1. InAlO<sub>3</sub> (#160), (11-20) biaxial strain, ε = -1%: MACE-MPA-0 (machine-learned potential) energy relative to the unstrained cell 1.989 meV/atom, mean in-plane stress, positive in tension -2.837 GPa